Calculated properties

compound & system & method & remark & result \\
\hline
I-adsorbed Si(100) (θ = 3.4 I/nm², clean starting surface: p(2×2), buckled dimers) & cell area 1.18 nm² & r2SCAN+rVV10 & - & mean Bader charge before the modification (surface Si bonded to 1 I of the added atoms) -0.01 e; mean Bader charge after the modification (surface Si bonded to 1 I of the added atoms) 0.45 e; mean length of the intact back bonds to Si before the modification (surface Si bonded to 1 I of the added atoms) 2.352 Å; mean length of the intact back bonds to Si after the modification (surface Si bonded to 1 I of the added atoms) 2.380 Å \\
HF/β-Si$_3$N$_4$(0001) (adsorbed amount 5.3 nm⁻², surface groups before adsorption: 6.0 F/nm² and 6.0 NH/nm²) & cell area 1.50 nm² & r2SCAN+rVV10 & a rebuilt layer, which a real surface needn't reach & mean Bader charge before the modification (lifted surface Si bonded to 2 F of the added atoms) 3.27 e; mean Bader charge after the modification (lifted surface Si bonded to 2 F of the added atoms) 3.34 e; mean length of the intact back bonds to N before the modification (lifted surface Si bonded to 2 F of the added atoms) 1.714 Å; mean length of the intact back bonds to N after the modification (lifted surface Si bonded to 2 F of the added atoms) 1.688 Å \\
GaN (10$\bar{1}$0) slab with every top Ga bonded to one F and every top N to one H, after 6.1 N/nm² were exchanged, each N for 3 F & cell area 0.99 nm² & r2SCAN+rVV10 & - & mean Bader charge before the modification (surface Ga bonded to 2 F of the added atoms) 1.69 e; mean Bader charge after the modification (surface Ga bonded to 2 F of the added atoms) 1.84 e; mean length of the intact back bonds to N before the modification (surface Ga bonded to 2 F of the added atoms) 1.944 Å; mean length of the intact back bonds to N after the modification (surface Ga bonded to 2 F of the added atoms) 1.936 Å \\
gold (100) surface, bare before adsorption, with 8.9 × 10¹⁴ S atoms/cm² adsorbed & cell area 1.34 nm² & r2SCAN+rVV10 & a rebuilt layer, which a real surface needn't reach & mean Bader charge before the modification (lifted surface Au bonded to 2 S of the added atoms) -0.05 e; mean Bader charge after the modification (lifted surface Au bonded to 2 S of the added atoms) 0.19 e; mean length of the intact back bonds to Au before the modification (lifted surface Au bonded to 2 S of the added atoms) 2.899 Å; mean length of the intact back bonds to Au after the modification (lifted surface Au bonded to 2 S of the added atoms) 2.900 Å \\